| Crystal | Space group | Method | Net magnetic moment [μB/atom] |
|---|---|---|---|
| Mn₂FeIr₅B₂ | No. 127 | DFT (r2SCAN) | 0.00 |